First-principles data

indium arsenide (InAs) in F4̄3m, in tension along [221], other stresses relaxed by r²SCAN => separation of the indium–arsenic neighbours most extended by the load at 12.5% applied tensile strain 2.825 Å, separation of the indium–arsenic neighbours most extended by the load at 15% applied tensile strain 2.873 Å, separation of the indium–arsenic neighbours most extended by the load at 17.5% applied tensile strain 2.924 Å, separation of the indium–arsenic neighbours most extended by the load at 20% applied tensile strain 2.988 Å, separation of the indium–arsenic neighbours most extended by the load at 22.5% applied tensile strain 3.053 Å, separation of the indium–arsenic neighbours most extended by the load at 25% applied tensile strain 3.233 Å